First-principles data

molybdenum manganese iridium silicide (MoMnIrSi) (space group F-43m) was studied in PBEsol+DMFT, where its long-time d-shell moment in the paramagnet (maximum over sites) equals 2.702 μB and its largest unscreened (instantaneous) d-shell local moment equals 3.037 μB. Within HISS, the (010) intermetallic Ni₃AgSn₂Bi surface (space group Cm) (8.3 Å thick film) is found to have a theoretical band-gap energy of 0.00 eV. Within r²SCAN+SOC, a Zr_Ga center (4-fold site) in calcium gallium oxide (Ca₂Ga₂O₅) (space group Ima2) (1 in every 8 substituted) (remark: doubtful: it includes the strain energy of another functional's geometry) is found to have a ΔE_sub of -1.06 eV. the (100) intermetallic TaIr₂Cu surface (space group I4/mmm) (7.9 Å thick film) was studied in r²SCAN+SOC (remark: doubtful: it includes the strain energy of another functional's geometry), where its surface formation energy equals 3.01 J/m². An Au_Si center in HP3-S₂Si (1 in every 8 substituted) was studied in DFT-LDA, where its net spin magnetization integrated over the cell equals 0.959 μB and its maximum local spin moment equals 0.108 μB. Within r²SCAN, the (11-20) surface of CdHg2Zn2S5 (space group R3m) (8.0 Å film) is found to have a theoretical minimum direct band gap of 1.722 eV. Within HSE, C₈Si₇W (space group Pm) is found to have a density of states within about 0.4 eV of the Fermi energy of 0.070 states/eV per atom. cobalt aluminum silicide (Co₈Al₃Si₅) (space group P1) was studied in PET-OMat-S (machine-learned potential), where its Hill shear modulus equals 107.3 GPa, its VRH-averaged elastic modulus E equals 271.7 GPa, its highest zone-center phonon frequency of the computed cell equals 431.5 cm^-1, its mixing enthalpy with respect to P213 CoSi and P213 CoAl equals -44.85 meV atom⁻¹, its polycrystalline Poisson's ratio ν (Hill average) equals 0.266 and its aggregate compressional wave velocity VP equals 7.260 km s⁻¹. A V_La[0] center in lanthanum scandium oxide (La₃ScO) (space group Pm-3m) (35-atom cell, chemical potentials of the pure elements) was studied in DFT-LDA (remark: doubtful: it includes the strain energy of another functional's geometry), where its defect formation energy equals 2.67 eV. Within optB86b-vdW, the (110) intermetallic WFe₂Al surface (space group P4/mmm) (12.1 Å thick film) (remark: doubtful: it includes the strain energy of another functional's geometry) is found to have a surface formation energy of 2.77 J/m². Within GFN1-xTB (tight binding), C₃GeSi (space group Imm2) is found to have a cell volume per atom of 10.5 Å³ per atom. zirconium platinum silicide (ZrPt₇Si₂) (space group I4/mmm) was studied in optB88-vdW (remark: doubtful: it includes the strain energy of another functional's geometry), where its formation energy equals -0.79 eV per atom.